{"compound": "ReO₃F", "space_group": "P2/c", "system": "at 300 K", "method": "r2SCAN+rVV10", "lattice component of thermal conductivity (κl) [W m⁻¹ K⁻¹]": 1.7, "isotope-pure lattice thermal conductivity (LTC) [W m⁻¹ K⁻¹]": 1.7, "κ_lat (grain size 100 nm) [W m⁻¹ K⁻¹]": 1.5, "lattice thermal diffusivity αL [mm²/s]": 0.77, "volumetric heat capacity at constant volume [MJ/(m³ K)]": 2.22, "heat-capacity-weighted mean anharmonic linewidth relative to frequency (%)": 2.8}